- SrMgIn4Pd2 in #71: PET-OMat-S (machine-learned potential) (remark: without LO-TO splitting) highest zone-center phonon 313 cm⁻¹
- L10 FePt, pressurized to 12 GPa: MEAM (force field) (remark: without LO-TO splitting) highest zone-center phonon 253 cm⁻¹
- WZrS2Se2 in #156: optB88-vdW (remark: without LO-TO splitting) highest zone-center phonon 374 cm⁻¹
- Sc3TiIr4 in #123: MACE-MPA-0 (machine-learned potential) (remark: doubtful: it relaxed to a cell whose proportions differ from the given one's by over 8%; without LO-TO splitting) highest zone-center phonon 307 cm⁻¹
- BaIn2O4 in #141: HSE06 (remark: without LO-TO splitting) highest zone-center phonon 605 cm⁻¹
- Ta2V3Cr in #166: PBEsol (remark: without LO-TO splitting) highest zone-center phonon 402 cm⁻¹
- FePTe in #14: PBE0 (remark: without LO-TO splitting) highest zone-center phonon 445 cm⁻¹
- Sn2SiGe5 in #8: GFN1-xTB (tight binding) (remark: without LO-TO splitting) highest zone-center phonon 343 cm⁻¹
- GaB3Sb2As2 in #8, uniaxial strain ε = +1% along [010]: PBEsol (remark: without LO-TO splitting) highest zone-center phonon 626 cm⁻¹
- TaN in #189, -1.6% (0001) biaxial strain: HSE06 (remark: without LO-TO splitting) highest zone-center phonon 752 cm⁻¹
- CaRu3SnGe in #187: r2SCAN (remark: doubtful; without LO-TO splitting) highest zone-center phonon 272 cm⁻¹
- ScTeH in #187: PBEsol (remark: without LO-TO splitting) highest zone-center phonon 821 cm⁻¹
- CSi11 in #115: PBEsol (remark: without LO-TO splitting) highest zone-center phonon 548 cm⁻¹
- Ag2CdSiSeTe3 in #8, under biaxial strain of -3.6% in the (100) plane, other dimensions fixed: HSE06 (remark: without LO-TO splitting) highest zone-center phonon 417 cm⁻¹
- CdZn4S4Se in #119: LDA (remark: without LO-TO splitting) highest zone-center phonon 334 cm⁻¹
- RbCdYF6 in #149, in the RbCdBiF6 lattice: r2SCAN (remark: without LO-TO splitting) highest zone-center phonon 441 cm⁻¹
- Cs2LiInF6 in P-3m1: HSE06 (remark: without LO-TO splitting) highest zone-center phonon 500 cm⁻¹
- HgZn3STe3 in P3m1, +1.6% biaxial strain in the (10-10) plane: GAM (remark: without LO-TO splitting) highest zone-center phonon 265 cm⁻¹
- Na2SiS3 in #36, in the Ag2SiS3 lattice: PBEsol (remark: without LO-TO splitting) highest zone-center phonon 650 cm⁻¹
- BaMg2As2O8 in R-3, at 6 GPa: r2SCAN+D4 (remark: without LO-TO splitting) highest zone-center phonon 928 cm⁻¹
- WAl in Fd-3m: vdW-DF3-opt1 (remark: without LO-TO splitting) highest zone-center phonon 346 cm⁻¹
- WMnFeAl in #216: BEEF-vdW (remark: without LO-TO splitting) highest zone-center phonon 350 cm⁻¹
- NiNbAl2 in P4/mmm: PET-OMAD-S (machine-learned potential) (remark: without LO-TO splitting) highest zone-center phonon 386 cm⁻¹
- PdNiSi2 in #25: PBEsol (remark: without LO-TO splitting) highest zone-center phonon 390 cm⁻¹
- VZrS3Se in #8: rVV10 (remark: without LO-TO splitting) highest zone-center phonon 328 cm⁻¹
- MgZr3 in #59: SevenNet-l3i5 (machine-learned potential) (remark: without LO-TO splitting) highest zone-center phonon 235 cm⁻¹
- LaAu4Zn in #216, in the LaPt4Zn lattice: PBEsol (remark: without LO-TO splitting) highest zone-center phonon 267 cm⁻¹
- Sn3C2Ge in #44: PBEsol (remark: without LO-TO splitting) highest zone-center phonon 562 cm⁻¹
- Sc4HfCd in #123: PET-OMat-S (machine-learned potential) (remark: without LO-TO splitting) highest zone-center phonon 194 cm⁻¹
- ZnCN2 in #166: PET-MAD-S 1.6 (machine-learned potential) (remark: without LO-TO splitting) highest zone-center phonon 2007 cm⁻¹
- rock-salt ScS, uniaxial strain ε = +2.4% along [110]: LDA (remark: without LO-TO splitting) highest zone-center phonon 344 cm⁻¹
- MgZn3O4 in #215: HSE06 (remark: without LO-TO splitting) highest zone-center phonon 553 cm⁻¹